First-principles data

## amorphous InGaZnO_x (In/Ga/Zn molar ratio 2/1/1), Zn atom (bonded to 4 O; 2.73 Å from the defect) at interstitial H (charge -1; as a hydroxyl; nearest metals Ga at 2.4 Å, Zn at 2.5 Å, In at 2.6 Å, Zn at 2.7 Å and Ga at 3.1 Å)
DFT-r2SCAN results
remark: such values missed their lab check; a learned potential made the glass; metals trap two of the electrons, and in HSE06 such forms are almost never as stable as charge +1; includes a lasting rearrangement of the glass
C_Q(⁶⁷Zn): -11.4 MHz
electric-field-gradient (EFG) asymmetry η: 0.82

## H2(ad) on a Ru(0001) slab preloaded with 2.5 C5H4Et groups per nm², 1.59 nm² cell
r2SCAN+rVV10//rev-vdW-DF2 results
remark: the same calculation in rev-vdW-DF2 missed its lab check on clean surfaces; an adsorbed state may be short-lived; only a state on top of the layer, and a chemisorbed one may have been missed
adsorbate binding energy (negative = attractive): -0.11 eV

## HfO2 in the tetragonal P42/nmc structure with Gd replacing 6.25% of the cations, charge-balanced by vacancies on 1.56% of the O sites, clamped to the polar phase's (001) plane at -2% biaxial strain, in its own lowest orientation, one quasi-random Hf30Gd2O63 cell
r2SCAN+rVV10 results
average Bader charge per Gd atom: 2.22 e
average Bader charge per Hf atom: 2.73 e
average Bader charge per O atom: -1.37 e

## bare (100) face of TiN, tricarbonyl(trimethylenemethane)ruthenium adsorbed on a full inhibitor layer of butanethiol (bound by BuSH → C4H9S* + ½ H2; 5.6 per nm²), less one molecule per cell,, 1.78 nm² cell, gas at 10 Pa
transition-state theory on rev-vdW-DF2//r2SCAN+rVV10 results
remark: not checked against measurements; the reference layer relaxed to a lower form; with estimated vibrations
log10 of the equilibrium fractional coverage of the molecular (non-dissociated) precursor state at 250 °C, ignoring its reactions: -10.8